Calculated properties

Formula, Space group, System, Method, E_bind (single O interstitial) [eV], ΔV_rel(O_i) [Å3], M_tot(host cell + one O atom) − M_tot(host cell) [μB]
hexagonal B2LaNi8Sr, P6/mmm, O at an interstitial site, LDA, 2.09, 8.0, 0.00